Computed values

compound  space group  functional  result
InGaAl2P4  I-4  PBEsol  lowest optical phonon at the zone centre (negative if imaginary) 91.74 cm⁻¹; mean lattice thermal conductivity at 300 K 26.21 W/(m K); lattice thermal conductivity across the c axis at 300 K 26.89 W/(m K); lattice thermal conductivity along the c axis at 300 K 24.85 W/(m K); mean lattice thermal conductivity at 300 K with a single isotope of each element 26.42 W/(m K)
Mg2CuInSe4  Cm  r2SCAN+rVV10  energy of formation -0.96 eV per atom